compound, symmetry, functional, remark, me* [m_0]
BeZnCd2Se4, P-42m, MN15-L, -, 0.16
Ca2PdPtH8, C2/m, r2SCAN, doubtful, 0.30
Mg5S2Se2Te, R3m, r2SCAN, -, 0.25
Mg2Sn2PAs3, C2, r2SCAN, -, 0.11
GaBr2I, C2/m, GLLB-SC, -, 0.72
MgZn2F6, P-31m, mTASK, -, 0.56
Cd4ZnS5, R3m, r²SCAN+D4, -, 0.16
Fr2Na3I2Br3, C2/m, PBEsol, -, 0.30
Al3Ga3P4As2, P3m1, PBEsol, -, 0.35
MgLu2GeO6, R-3, r2SCAN, -, 0.39
K2PtF4Cl2, I4/mmm, r2SCAN, -, 0.76
Zn5S2Se2Te, I-4m2, r2SCAN, -, 0.14
MgZn5Te6, P3m1, r2SCAN, -, 0.13
SrAs2Sc2O7, R32, r2SCAN, doubtful, 5.54
BiAlSe3, R3m, HSE06+D3(BJ), -, 0.26
Li2TlAsSe4, I-42m, r2SCAN, -, 1.48
BaSrLa2F10, C2, HISS+SOC, -, 0.78
Sc2Al2GeO8, C2/m, r²SCAN+D3(BJ), -, 0.65
Li2HgSiS2Se2, Fmm2, r²SCAN+SOC, -, 0.23
B7NP6, I-4m2, r2SCAN, -, 0.34
PNbO4, Cmcm, EV93, doubtful, 0.75
SrCu2SiS4, I-42m, PBEsol, doubtful, 0.50
Ca3CdO4, Pmmm, WC, -, 0.34
In2ScAlAs4, R3m, r²SCAN+D3(BJ)-ATM, doubtful, 0.43
Pb3S2Br2, C2/m, r2SCAN, -, 0.34
BaCdPt2O6, Amm2, PBEsol, -, 1.18
LaY3O4F4, I4mm, SCAN+rVV10, -, 1.49
Zn2Cd4Te5Se, Cm, BLYP, -, 0.06
Zn2CdHgS3Se, Pm, PBEsol, -, 0.08
Rb3InP2, Ibam, PBEsol, -, 0.14
SrZrP2O8, P-3m1, MS-PBEl, -, 0.87
Ge3Si7, I-4m2, mTASK, -, 0.27